Computed values

## amorphous SiO2 surface bearing 4.1 OH groups per nm², reaction Mo(CO)6 → Mo(CO)5* + CO at a full inhibitor layer of methanesulfonic acid (bound by MeSO3H + OH* → CH3SO3* + H2O; 3.4 per nm²), less one molecule per cell,, 1.45 nm² periodic slab, gas held at 10 Pa
transition-state theory on r2SCAN+rVV10 results
remark: not checked against measurements; one patch of a glass that a learned potential made; the slab has a lower form; with estimated vibrations
log10 of the net turnover frequency in s⁻¹ at 150 °C, neglecting competing reactions: -7.9
log10 of the net turnover frequency in s⁻¹ at 250 °C, neglecting competing reactions: -6.3
log10 of the net turnover frequency in s⁻¹ at 350 °C, neglecting competing reactions: -5.2